DFT results

Crystal  Symmetry  System  Functional  Remark  Result
tetragonal Au3TiMg2 (101) surface  #123  6.0 Å thin film  DFT-HSE06  -  max. atomic spin moment m_s 1.280 Bohr magnetons
NiAl2O4  Fd-3m  -  GAM  doubtful: the cells may differ in a second way, such as a distortion that only some of them made, so their differences needn't come from the stated change  electronic density of states near the Fermi level (within about 0.4 eV) 0.449 states/eV per atom